With SCAN, we obtain for a 2D form of ordered MoS₁.₅Se₀.₅ (remark: doubtful) a hole conductivity effective mass (directional harmonic mean) of 0.553 m_e.